DFT results

LDA predicts that InAlGaP₃ (Cc, No. 9) (remark: doubtful: it includes the strain energy of another functional's geometry) has an alloy formation enthalpy from the Cc parent compounds InAl₂P₃ and InGa₂P₃ of 2.250 meV per atom.